DFT results

## IrLaS₃ (Cmcm)
DFT-r2SCAN results
electronic permittivity by r2SCAN: 12.09

## S₄SnSrZn (Ama2)
DFT-r2SCAN results
electronic permittivity by r2SCAN: 5.14